Simulation summary

When MgPb$_{4}$S$_{3}$Se$_{2}$ [Cm, #8] is calculated with SevenNet-0 (machine-learned potential), the E$_{form}$ is -0.69 eV atom⁻¹.
When Hf$_{3}$ZrO$_{8}$ [I$\bar{4}$2m, #121] is calculated with LDA (remark: doubtful: it includes the strain energy of another functional's geometry), the E$_{form}$ is -3.94 eV atom⁻¹.